First-principles data

* amorphous InGaZnO4 (cooled at 3 K/ps), Ga atom (neighbours O at 1.82, 1.87 and 1.88 Å; H at 1.53 Å; nearest metal Ga at 3.02 Å; 1.53 Å from the defect) at an O vacancy holding one H (charge -1; as H on metal; the missing O was bonded to 1 In and 2 Ga; nearest metals Ga at 1.6 Å, In at 1.6 Å, Ga at 2.2 Å, In at 3.1 Å and Ga at 3.6 Å): LAK ΔSCF on r2SCAN geometries (remark: not checked against measurements; a learned potential made the glass; metals trap two of the electrons, and in HSE06 such forms are almost never as stable as charge +1; without the cell's charged background, about 0.2 eV higher per unit of positive charge) Ga 2p core-level binding energy shift relative to the Ga average in the defect-free film -0.64 eV